Simulation summary

PW6B95-D3(BJ)//ωB97X-D3(BJ) gives the homogeneous gas-phase protolytic reaction between TaI<sub>5</sub> and HCl producing TaClI<sub>4</sub> and HI (remark: the same calculation in ωB97M-V missed its lab check on activation energies) an enthalpy barrier at 298 K with respect to the free reactants on the singlet potential energy surface of 9.5 kJ mol⁻¹.
ωB97M-V//r²SCAN+rVV10 gives a full inhibitor layer of butanethiol (bound by BuSH + OH* → C4H9S* + H2O) on a-TiO<sub>2</sub> slab with 4.1 surface OH per nm² (1.46 nm² cell, 2.7 molecules per nm²) (remark: r2SCAN+rVV10 missed its lab check on layers' densities and losses; one patch of a glass that a learned potential made; the full layer is unfavourable at 200 °C and 100 Pa) an average ΔE of reaction per molecule of 0.07 eV and a ΔE<sub>rxn</sub> for re-adsorbing the most weakly bound molecule of 0.18 eV.